In4AsP3 (space group Amm2) was studied in r2SCAN, where its ion-clamped dielectric constant (r²SCAN) equals 10.26.
Cu2B2SeS3 (space group C2) was studied in HSE06, where its calculated Eg equals 2.56 eV.
Within r2SCAN, WMn2P12 (space group C2/c) is found to have a formation energy of -0.32 eV/atom.
Rb18La5TiSb12O36 (space group C2/m) was studied in HSE06, where its calculated Eg equals 2.31 eV.
The neutral point defect Va_N in CaLu₂ZrN₄ (calcium lutetium zirconium nitride) (space group Fmm2) (N-rich growth conditions) was studied in r2SCAN, where its formation enthalpy equals 3.28 eV.
Within r2SCAN with the RPA's correction, the neutral point defect Va_O in Mg₂CdO₃ (magnesium cadmium oxide) (space group P3̄m1) is found to have a formation energy of a neutral O vacancy including the random phase approximation correction of 4.59 eV.
SrCd₁₁Zn₄S₁₆ (strontium cadmium zinc sulfide) (space group I4̄2m) was studied in r2SCANh, where its magnetic moment per atom equals 0.00 Bohr magnetons per atom.
Within r2SCAN, the (100) surface of rock-salt HfN (space group Fm-3m) is found to have a r2SCAN E_ads(H₂, molecular) of -0.14 eV.
CrO(PO₄) (space group P4/n) was studied in r2SCAN+U+rVV10, where its shear modulus equals 47 GPa and its Young modulus equals 110 GPa.
Within r2SCAN, BaHf(PO₄)₂ (space group C2/m) is found to have a mean atomic volume of 14.9 Å^3/atom.
Ba₂InRuO₆ (barium indium ruthenium oxide) (space group P3̄m1) was studied in HSE06, where its calculated Eg^dir equals 2.66 eV and its calculated band gap including spin-orbit coupling equals 2.55 eV.
Sc₇NbW₁₂O₄₈ (scandium niobium tungsten oxide) (space group P1) was studied in r2SCAN (remark: the magnetic order is undecided), where its maximum local magnetic moment equals 0.74 μ_B, its μ0M equals 0.02 T and its energy of the lowest non-ferromagnetic order relative to the ferromagnetic state equals 0.0 meV per magnetic atom.
Within r2SCAN, half-Heusler MgCuBi (space group F-43m) is found to have a ρ of 7.66 g/cc, a decomposition energy ΔEd (compound minus competing phases) of 29 meV/atom, a cohesive energy of 2.78 eV/atom and a density of states at the Fermi energy of 0.15 per eV per atom.
Y₂Ir₅B₄ (yttrium iridium boride) (space group Fmmm) was studied in PBEsol, where its mean atomic volume equals 13.5 Å^3/atom.
intermetallic TaAuBe (space group Pnma) (slab: large) was studied in r2SCAN, where its adsorption energy E_ads of H at the r2SCAN level equals -1.22 eV.
Within r2SCAN, Ga2Si3O9 (space group P63/mcm) is found to have a mean atomic volume of 11.0 Å^3/atom.